Simulation summary

| crystal | symmetry | case | functional | ionization potential [eV] |
|---|---|---|---|---|
| KLa2NbO6 | C2/m | (001) surface | r²SCAN | 4.38 |